DFT results

Zn$_2$ScAsO$_6$ (space group C2/c) by r2SCAN => highest polar longitudinal frequency 754 cm-1
KCr$_3$O$_8$ (space group C2/m) by r²SCAN+U and HSE06 => highest polar longitudinal frequency 1046 cm-1